DFT-PBEsol gives Si diffusion along the Σ11 (332)[1-10] symmetric tilt grain boundary in bcc W (remark: the same calculation in r2SCAN missed its lab check) a segregation energy from the W lattice interior, most stable bulk site as reference (negative = stable segregation) of -1.09 eV.